Simulation summary

Rb2TiO3 (Cmce) / r²SCAN / formation energy per atom: -2.62 eV atom⁻¹
FeReO5 (P4/n) / r2SCAN+U / bulk elastic modulus: 26 GPa
MgNi8Zn10Ga2Ge3 (Cm), (001) surface plane / RPBE / RPBE E_ads(CO2, molecular): -0.25 eV
L12 Pt3Cd / r²SCAN / formation energy per atom: -0.24 eV atom⁻¹
BiSb3S6 (P2_1/m) / r2SCAN+rVV10 / formation energy per atom: -0.33 eV atom⁻¹
RhPtAs (Fm-3m) / r2SCAN+rVV10 / formation energy per atom: -0.32 eV atom⁻¹
orthorhombic perovskite YGaO3 / r²SCAN / density: 6.25 g/cm³ / energy above the convex hull of competing phases: 31 meV per atom / cohesive energy (E_coh): 6.10 eV atom⁻¹
CsTh2AsP2 (P-3m1) / r2SCAN+rVV10 / volume: 31.3 Å³/atom
LuYAl2O6 (Pmn2_1) / r²SCAN / density: 6.82 g/cm³ / energy above the convex hull of competing phases: 8 meV per atom / cohesive energy (E_coh): 6.87 eV atom⁻¹
CoTe3 (Pnnm) / r2SCAN+rVV10 / shear modulus G: 41 GPa / Young modulus: 102 GPa
As2O5 (C2/c) / r²SCAN / formation energy per atom: -1.18 eV atom⁻¹; vs lab value: As2O5 (P212121): formation enthalpy -221.1 kcal/mol (298 K)
Na2RuRhGa4 (P4/mmm) / PBEsol / volume: 17.2 Å³/atom
LiSrBiMoO6 (Pna21) / HSE06 / theoretical Eg (direct): 4.13 eV / theoretical band gap with SOC: 3.96 eV
defect zinc blende Si3P4 / LAK / magnetization M: 0.00 μB/atom
LaIr2Zn2 (P4/mmm) / r²SCAN / formation energy per atom: -0.57 eV atom⁻¹
BiO(IO3) (Pca2_1), (010) surface plane / r2SCAN+rVV10 / VBM depth below vacuum (semi-local functional): 6.20 eV / depth of the conduction band minimum below the vacuum level in semilocal DFT: 3.38 eV
Fe2Ni3Al (P4/mmm) / r²SCAN / density: 7.62 g/cm³ / energy above the convex hull of competing phases: 51 meV per atom / cohesive energy (E_coh): 4.73 eV atom⁻¹ / density of states at the Fermi level: 0.46 per eV per atom
Sn9Bi6OSe2 (Cm), (021) surface plane / r²SCAN / surface formation energy: 0.32 J m-2
Pr3VO7 (P6_3) / r²SCAN / density: 6.11 g/cm³ / energy above the convex hull of competing phases: 17 meV per atom
LiNi3O6 (C2/m) / r²SCAN / formation energy per atom: -1.19 eV atom⁻¹
B2AsP (P-4m2) / r²SCAN / formation energy per atom: -0.27 eV atom⁻¹
CsGaS2-mC16 / HSE06 / theoretical Eg (direct): 4.44 eV
Cu3In3SnBi2 (P3m1), (0001) surface plane, slab: large / r²SCAN / hydrogen adsorption energy calculated with the r²SCAN functional: 0.56 eV
YNbO4 (I4_1/amd) / r²SCAN / formation energy per atom: -3.34 eV atom⁻¹